First-principles data

An isolated sheet of ZrSe2Cl2 was studied in HISS, where its computed largest energy gap near the Fermi level equals 2.725 eV and its computed energy of the lowest unoccupied state relative to the highest occupied state equals 2.725 eV. MgZn2N2 (magnesium zinc nitride) (space group P-3m1) was studied in HSE06, where its a equals 3.321 angstrom, its c-axis lattice parameter equals 5.718 angstrom, its D_calc equals 5.567 g cm⁻³, its mean nearest-neighbor separation equals 2.084 angstrom and its shortest interatomic contact equals 2.020 angstrom. Within sX-LDA, the point defect S_Te in PbGeTeO6 (space group P312) (1 of 6 replaced) is found to have a computed largest energy gap near the Fermi level of 3.276 eV and a computed energy of the lowest unoccupied state relative to the highest occupied state of 3.276 eV. Within BLYP, Zr5NbC5 (zirconium niobium carbide) (space group C2/m) is found to have a computed band gap of 0.00 eV. Pd2SnPbF12 (palladium tin lead fluoride) (space group R-3m) was studied in PBEsol (remark: doubtful: the cell and its end members may not have kept one structure), where its mixing enthalpy with respect to R-3m PdPbF6 and R-3m PdSnF6 equals -0.121 meV/atom. The point defect Pt_Ni in BaIrNiSi2 (barium iridium nickel silicide) (space group I-4m2) (1 of 5 replaced) was studied in r2SCAN, where its density of electronic states g(E) within roughly 0.4 eV on either side of the Fermi level equals 0.495 states/eV per atom. MnNiSe3 (manganese nickel selenide) (space group R-3) was studied in mBEEF (remark: not the ground state; doubtful: it includes the strain energy of another functional's geometry), where its mixing enthalpy with respect to R-3 Ni2Se3 and R-3 Mn2Se3 equals 43.53 meV/atom. intermetallic TiMn3Ir2Al2 (space group P-4m2) was studied in PBEsol+DMFT, where its maximum dynamically screened moment of a d shell in the paramagnetic state equals 2.713 μ_B and its largest instantaneous d-shell magnetic moment equals 3.065 μ_B. Within r²SCAN+D4, the neutral point defect Cd_Zn in ordered Cd0.5Zn0.5Se (space group I-42d) (32-atom supercell, elemental reference states) is found to have a formation energy E_f of 0.28 eV. The point defect Si_P in B4N3P (space group Amm2) (1 of 8 replaced) was studied in PBEsol, where its substitution energy E_sub equals 2.49 eV. Within HSE06, CdHg2Te3 (cadmium mercury telluride) (space group Cc) is found to have a computed band gap of 0.44 eV. Within HSE06, ordered In0.8Al0.2P0.2Sb0.8 (space group Imm2) is found to have an enthalpy of formation of -0.24 eV/atom. The point defect B_In (site 3 of 3) in ordered In0.375Ga0.125Al0.5As (space group Cm) (1 of 6 replaced) was studied in SOGGA, where its computed largest energy gap near the Fermi level equals 0.599 eV and its computed energy of the lowest unoccupied state relative to the highest occupied state equals 0.599 eV. In substituting for Co in B2 CoFe (space group Pm-3m) (1 in 16) was studied in r2SCAN, where its a equals 2.863 angstrom, its mean dopant–neighbour distance over the 8 closest atoms equals 2.586 angstrom and its relative change in mean atomic volume equals 2.694 %. The neutral point defect Va_O in BaP2O4H4 (space group Ccce) (supercell size: 44 atoms) was studied in rVV10 (remark: doubtful: the cell isn't fully relaxed), where its computed largest energy gap near the Fermi level equals 3.370 eV and its computed energy of the lowest unoccupied state relative to the highest occupied state equals 3.370 eV. Within r2SCAN, a (001)-oriented surface of intermetallic MgRhIn2 (space group Cmcm) (4.2-Å-thick slab) is found to have a surface energy γ of 1.07 J/m². Within r2SCAN, the (100) surface of BaAu2GaAl (space group I-4m2) (6.7 Å film) is found to have a WF of 3.26 eV. CuBSSe (space group I212121) was studied in PBEsol, where its orientationally averaged electronic relative permittivity ε_r,∞ equals 9.392 and its static refractive index n(0) averaged over directions equals 3.065. Within r2SCAN, Cd4Hg2Se5Te (space group Cm) is found to have an enthalpy of formation of -0.55 eV/atom. Within r2SCAN, the neutral point defect Va_Ir (site 2 of 2) in intermetallic HfMnIr2 (space group Pmmm) (supercell size: 32 atoms) is found to have a density of electronic states g(E) within roughly 0.4 eV on either side of the Fermi level of 0.341 states/eV per atom, a net spin magnetic moment per cell of 0.000 μ_B and a maximum atom-resolved spin moment of 3.977 μ_B. PdAgF4 (palladium silver fluoride) (space group P21/c) was studied in PBEsol+DMFT, where its maximum dynamically screened moment of a d shell in the paramagnetic state equals 1.603 μ_B and its largest instantaneous d-shell magnetic moment equals 1.727 μ_B. Within r²SCAN+rVV10, the neutral point defect Cu_i in magnesium molybdate (space group Cmcm) (supercell size: 36 atoms) is found to have a net spin magnetic moment per cell of 1 μ_B and a maximum atom-resolved spin moment of 0.451 μ_B. Li substituting for Al in AlN (space group Fm-3m) (1 in 27) was studied in PET-OMat-S (machine-learned potential), where its substitution energy E_sub equals 3.73 eV. YRh4Ge2 (space group P42/mnm) was studied in PET-OMAD-S (machine-learned potential), where its c44 equals 67.76 GPa and its Hill-averaged Poisson ratio equals 0.352.